AlFe (110) surface [Pm3̄m], 10.1 Å thick film by LDA => net magnetic moment μ 0.56 μB/atom
hcp Ag [P63/mmc], (0001) surface, 9.5 Å film by LDA => surface energy σ 1.19 J/m2 [experiment: Ag (Fm-3m): mean surface energy = 1.14 J/m² (crystal-vapour)]